Simulation summary

A surface Hf atom (bonded to 6 O, and to O of the adsorbate; 1.3 Å below the adsorbate-free surface's top heavy atom) beside intact adsorbed MeOH on pristine (1̄11) facet of m-HfO₂ (at a coverage of 0.76/nm²) was studied in PBEsol ΔSCF on r2SCAN+rVV10 geometries (remark: its lab check passed, but had no case like this; less sure for a transition metal in a compound), where its Hf 4f7/2 binding energy shift relative to the substrate peak equals 0.07 eV.